First-principles data

Task: estimate the DFT (r2SCAN) result for GdRu2Si2 (space group I4/mmm).
Answer: modulus of rigidity 87 GPa and elastic modulus (E) 220 GPa